Computed values

When an In atom (neighbours O at 2.11, 2.11, 2.20, 2.21, 2.27 and 2.38 Å; nearest metal In at 3.30 Å; 2.59 Å from the defect) at interstitial H (charge +1; as a hydroxyl; nearest metals In at 2.3 Å, In at 2.6 Å, Zn at 2.6 Å, In at 2.6 Å and In at 2.8 Å) in amorphous InGaZnO_x (In/Ga/Zn molar ratio 4/1/1) is calculated with HSE06 ΔSCF on r²SCAN geometries (remark: not checked against measurements; a learned potential made the glass; without the cell's charged background, about 0.2 eV higher per unit of positive charge), the core-level In 3d binding-energy shift (relative to its element's mean in the defect-free film) is -0.23 eV.